DFT results

compound, space group, system, method, γ_surf [J/m²]
ScInAlN₃ (112̄0) surface, No. 156, slab thickness = 6.2 Å, PET-OMAD-S (machine-learned potential), 2.1